DFT results

SrAuP (space group #187), (11$\bar{2}$0) facet, 6.4 Å film by hybrid DFT (HSE06) → ionization potential (IP) 3.7 eV
Mg$_2$CdS$_2$Se (space group #36), (100) facet, 12.3 Å film by HISS → ionization potential (IP) 7.2 eV
ordered Ga$_{0.8}$Al$_{0.2}$Sb (space group #119), (100) facet, 4.3 Å film by HISS → ionization potential (IP) 5.5 eV
ordered Sn$_{0.25}$Ge$_{0.75}$ (space group #5), (100) facet, 4.2 Å film, hydrogen-capped by hybrid DFT (HSE06) → ionization potential (IP) 5.2 eV
ordered Cd$_{0.5}$Hg$_{0.5}$S (space group #115), (100) facet, 14.5 Å film by HISS → ionization potential (IP) 6.6 eV
KCN (space group #59), (001) facet, 15.8 Å film by r²SCAN+rVV10 → ionization potential (IP) 6.7 eV
LiCNS (space group Pnma), (010) surface, 3.6 Å film by r²SCAN+D3(BJ)-ATM → ionization potential (IP) 6.8 eV
CuAlSSe (space group #9), (010) facet, 3.8 Å film by DFT (r2SCAN) → ionization potential (IP) 6.0 eV
Li$_2$TeI$_6$ (space group #148), nanosheet, 1 layer by PBEsol+D3(BJ) → ionization potential (IP) 6.5 eV
wolframite-type ScNbO$_4$ (space group #13), (110) facet, 11.0 Å film by HSE12s → ionization potential (IP) 7.7 eV
BaInTaO$_5$, thin (110)-oriented layer, about 11 Å thick (on the ordered crystal's own axes) by DFT (PBEsol) → ionization potential (IP) 5.4 eV
CsICl$_6$ (space group #166), (11$\bar{2}$0) facet, 5.0 Å film by mBEEF → ionization potential (IP) 7.8 eV
RbScO2, (110) film, about 10 Å thick (on the ordered crystal's own axes), with K for the outermost Rb by DFT-LDA → ionization potential (IP) 4.7 eV
Rb3HCl2, (11-20) film, about 9 Å thick ({110} on the underlying cubic axes), with Tl for the outermost Rb by DFT (r2SCAN) → ionization potential (IP) 4.2 eV
MgHfPt$_2$Sb$_2$ (space group #122), (110) facet, 6.7 Å film by HISS → ionization potential (IP) 4.4 eV
CdAs2 (space group Pna21), (100) surface, 10.3 Å film by mBEEF → ionization potential (IP) 4.9 eV
FeAsTe (space group #14), (010) facet, 6.0 Å film by DFT (r2SCAN) → ionization potential (IP) 5.2 eV
Cu$_2$CrS$_4$ (space group #111), nanosheet, 1 layer by r²SCAN+rVV10 → ionization potential (IP) 5.6 eV
SnSe$_2$ (space group #166), nanosheet, 5 layers by PBEsol+D3(BJ) → ionization potential (IP) 5.9 eV
RbLiCl2 (space group P4/nmm), (100) surface, 7.1 Å film by DFT (r2SCAN) → ionization potential (IP) 6.6 eV
Hg$_2$ZnSTe$_2$ (space group #156), (11$\bar{2}$0) facet, 6.5 Å film by TASK → ionization potential (IP) 5.4 eV
Cs$_2$UO$_4$ (space group #139), (100) facet, 8.7 Å film by DFT (PBEsol) → ionization potential (IP) 3.6 eV
Sr$_2$Zn$_3$O$_5$, thin (010)-oriented layer, about 8 Å thick (on the ordered crystal's own axes) by sX-LDA → ionization potential (IP) 5.5 eV
MgZn$_2$F$_6$ (space group #162), (10$\bar{1}$0) facet, 17.7 Å film by DFT (r2SCAN) → ionization potential (IP) 8.0 eV
Hf$_2$CN$_4$ (space group #164), (10$\bar{1}$1) facet, 5.7 Å film by hybrid DFT (HSE06) → ionization potential (IP) 6.3 eV
KNa$_2$P (space group #59), (010) facet, 9.6 Å film by hybrid DFT (HSE06) → ionization potential (IP) 2.9 eV
Cs$_2$SnCl$_2$I$_2$ (space group #139), (100) facet, 8.3 Å film by DFT (PBEsol) → ionization potential (IP) 4.8 eV
ordered InTe$_{0.5}$Se$_{0.5}$ (space group #186), nanosheet, 2 layers by DFT-LDA (remark: doubtful) → ionization potential (IP) 5.8 eV
Cs2IrOCl5 (space group Cmcm), (001) surface, 17.3 Å film by r²SCAN+D3(BJ) → ionization potential (IP) 6.5 eV
ordered Mg$_{0.25}$Cd$_{0.75}$Te (space group #8), (010) facet, 4.6 Å film by DFT (r2SCAN) → ionization potential (IP) 5.9 eV
CsK$_2$At$_3$ (space group #164), (10$\bar{1}$0) facet, 18.1 Å film by DFT (r2SCAN) → ionization potential (IP) 4.6 eV
TlCO₂H, (001)-oriented film, thickness ≈ 9 Å, S substituted for the outermost O by hybrid DFT (HSE06) → ionization potential (IP) 6.5 eV